DFT results

## otherwise hydrogen-terminated Si(111) surface, band of the Si-Si stretch of SiH bonded to two Cl and Si (mixed with the motion of the slab's own bonds; symmetric Si-Cl stretch of Cl bonded to Si; one mode per cell) at the reacting site after the step SiH2Cl2(g) → SiHCl2* + H* (at two neighbouring top atoms (bare Si and bare Si)), 1.2 nm² surface cell
r²SCAN+rVV10 results
remark: the product may have lower forms; less sure, as it couples to atoms that were held
relative weight of the specified vibration in the band: 40 %

## the gas-phase abstraction HfI4 + SiH3 → HfI3 + SiH3I
ωB97M-V//ωB97X-D3(BJ) results
remark: this method missed its lab check on transition metals' reaction enthalpies; strong spin-orbit coupling is left out
ΔH of reaction at 298 K: 28.8 kJ mol⁻¹
ΔG_rxn (100 °C, 1 bar): 19.5 kJ mol⁻¹
ΔG_rxn (200 °C, 1 bar): 16.5 kJ mol⁻¹
ΔG_rxn (300 °C, 1 bar): 13.4 kJ mol⁻¹
ΔG_rxn (400 °C, 1 bar): 10.2 kJ mol⁻¹

## second transition state in the aqueous cleavage of the Si-C bond of Si(OSiH3)3-CH3 (a cluster model of a low-k organosilicate) by HF with H3O⁺, 3 further explicit waters, etchant at 1 mol/L, its parts already together, associative path; at this point: Si-C breaks and H transfer
ωB97M-V/SMD//B3LYP-D4 results
Si–C(leaving group) Wiberg bond index: 0.47
charge of the central Si in Knizia's intrinsic atomic orbital scheme: 1.86 e
IAO-derived partial atomic charge on the C being displaced: -0.88 e

## monoclinic HfO2 in P21/c, C on O's site, on the O site with 3 Hf neighbours at a mean 2.08 Å, net spin 0 μB at charge +4 and 1 μB at charge +3, in a metastable form at charge +3
r²SCAN results
remark: it has rearranged away from the named sites; this method missed its lab check
(+3/+4) defect level above the top of the valence band: 2.08 eV
(+3/+4) defect level below the bottom of the conduction band: 2.50 eV

## gas-phase reaction Cu(hfac)(PH3) → Cu(hfac) + PH3, hfac: hexafluoroacetylacetonato
PBE0-D3(BJ) results
remark: this method missed its lab check
bond dissociation energy at 298 K (as an enthalpy): 151.6 kJ mol⁻¹
entropy of reaction at 298 K and 1 bar: 122 J/(mol K)

## Ge(100)-(2×1), with one H on each dimer atom, etch step (*Ge)2(*GeH)GeH + HBr(g) → (*Ge)2(*GeH)GeBr + H2(g) (HBr replacing H), 1.28 nm² cell
r²SCAN+rVV10 results
remark: its k-points omit Γ, so the gap may be too wide
E_LUMO of the reacted slab (E_vac = 0, any gas product removed): -3.82 eV

## the aqueous cleavage of the Ge-Ge bond of GeH(SiH3)2-GeH3 (a cluster model of SiGe) by HF, 3 further explicit waters, etchant at 1 mol/L, direct path with no adduct
PBE0-D3(BJ)/SMD//B3LYP-D4 results
remark: this method missed its lab check; ωB97M-V's barriers for Ge and SiGe are far above those from measured etch rates
Gibbs free energy barrier at 25 °C (largest rise from the reactants or any preceding minimum): 174.8 kJ mol⁻¹
log₁₀(k_TST/s⁻¹) per bond (25 °C, [etchant] = 1 M): -17.8

## ordinary In–O bond in the vicinity of the interface of amorphous Al₂O₃ on amorphous InGaZnO₄, 3.3 Å into the amorphous InGaZnO4 from interface 2, total charge 0, reaction: In-O + NH3 → In-NH2 + H-O
r²SCAN + transition-state theory with a kT/h prefactor results
remark: one path at one site in one model; not checked against measurements
log10(k_forward [s⁻¹]), ZPE included, at 125 °C: 1.3
log10(k_forward [s⁻¹]), ZPE included, at 400 °C: 6.3
log10 k_−1 (k_−1 in s⁻¹, reverse step, ZPE-corrected) at 125 °C: 6.9
log10 k_−1 (k_−1 in s⁻¹, reverse step, ZPE-corrected) at 400 °C: 9.6